Simulation summary

| Formula | System | Method | Remark | Activation entropy ΔS‡ at 298 K and 1 bar for the singlet pathway from isolated reactants [J/(mol K)] | ZPE contribution to ΔH‡ relative to the separated reactants on the singlet surface [kJ mol⁻¹] |
|---|---|---|---|---|---|
| gas-phase reaction HfCl4 + Si(NH2)4 → Hf(NH2)Cl3 + SiCl(NH2)3 | second reactant: a molecular model of an amino group; surface modeled: silicon nitride | ωB97X-D3(BJ) | another of the model's groups binds in the highest saddle, which may lie too low | -194.3 | 15.6 |